DFT (LDA) gives a zirconium-for-yttrium substitution in Y$_2$Si$_2$O$_7$ (space group P2$_1$/m, no. 11) (1 in 8) a total spin moment m$_s$ of the cell of 1 μ_B and a largest local magnetic moment (spin contribution) of 0.714 μ_B.

DFT (LDA) predicts that C substituting for N (site 1 of 8) in Sn3Ge3N8 (space group Pm) (6.25% C) has a total spin moment m$_s$ of the cell of 1 μ_B and a largest local magnetic moment (spin contribution) of 0.734 μ_B.

DFT-PBE gives N substituting for C in zinc-blende GeC (space group F-43m) (1 in 16) (remark: doubtful) a total spin moment m$_s$ of the cell of 0.106 μ_B and a largest local magnetic moment (spin contribution) of 0.006 μ_B.

DFT-PBEsol gives a neutral As vacancy (site 6 of 7) in GaAl6As7 (space group Cm) (42-atom cell) (remark: doubtful: the moment doesn't fit the electron count, so bands are partly filled on this k-mesh) a total spin moment m$_s$ of the cell of 0.764 μ_B and a largest local magnetic moment (spin contribution) of 0.194 μ_B.

DFT-r2SCAN predicts that a lead-for-indium substitution (site 2 of 2) in Al$_2$GaIn$_2$P$_5$ (space group Cm, no. 8) (1 in 6) (remark: doubtful) has a total spin moment m$_s$ of the cell of 1 μ_B.

DFT-r2SCAN gives a tungsten-for-tantalum substitution in ilmenite-type TaLiO$_3$ (25% W) a total spin moment m$_s$ of the cell of 1 μ_B and a largest local magnetic moment (spin contribution) of 0.655 μ_B.

DFT-PBEsol gives Li substituting for C in C (space group Fd-3m) (1 in 54) a total spin moment m$_s$ of the cell of 1 μ_B and a largest local magnetic moment (spin contribution) of 0.112 μ_B.

DFT (LDA) predicts that I substituting for Se (site 6 of 6) in WMoSe3Te (space group P3m1) (16.7% I) (remark: doubtful) has a total spin moment m$_s$ of the cell of 0.000 μ_B and a largest local magnetic moment (spin contribution) of 0.000 μ_B.

PW91 predicts that an aluminum-for-silicon substitution (site 2 of 2) in ZrHfSi$_2$O$_8$ (space group I-4m2, no. 119) (1 in 6) (remark: doubtful) has a total spin moment m$_s$ of the cell of 0.458 μ_B and a largest local magnetic moment (spin contribution) of 0.042 μ_B.

DFT-r2SCAN gives O substituting for P (site 1 of 3) in GaAl5P3As3 (space group P3m1) (1 in 9) (remark: doubtful) a total spin moment m$_s$ of the cell of 1.001 μ_B.

r2SCAN+rVV10 predicts that a neutral thorium-on-sodium antisite in ThNa$_2$F$_6$ (space group P-62m, no. 189) (27-atom cell) has a total spin moment m$_s$ of the cell of 3 μ_B and a largest local magnetic moment (spin contribution) of 0.497 μ_B.

PBE+D3(BJ) gives the neutral nitrogen vacancy (next to 4 Al) in Al$_2$GaN$_3$ (space group Cmc2$_1$, no. 36) (24-atom cell) (remark: doubtful) a total spin moment m$_s$ of the cell of 0.480 μ_B and a largest local magnetic moment (spin contribution) of 0.154 μ_B.

LAK predicts that a sulfur-for-phosphorus substitution (next to 4 Ga) in Ga$_2$InP$_2$As (space group P3m1, no. 156) (1 in 8) (remark: doubtful) has a total spin moment m$_s$ of the cell of 0.444 μ_B and a largest local magnetic moment (spin contribution) of 0.050 μ_B.

DFT-PBEsol predicts that a nitrogen-for-oxygen substitution in siderite (FeCO$_3$) (16.7% N) has a total spin moment m$_s$ of the cell of 8.835 μ_B and a largest local magnetic moment (spin contribution) of 3.466 μ_B.

PBE+rVV10L+U predicts that the neutral barium vacancy in TiSnBa$_2$O$_6$ (space group Amm2, no. 38) (30-atom cell) (remark: doubtful: the moment doesn't fit the electron count, so bands are partly filled on this k-mesh) has a total spin moment m$_s$ of the cell of 1.759 μ_B and a largest local magnetic moment (spin contribution) of 0.141 μ_B.

DFT (LDA) gives a nitrogen-for-oxygen substitution (site 2 of 4) in Al$_2$MgO$_4$ (space group R3m, no. 160) (1 in 16) a total spin moment m$_s$ of the cell of 1 μ_B and a largest local magnetic moment (spin contribution) of 0.254 μ_B.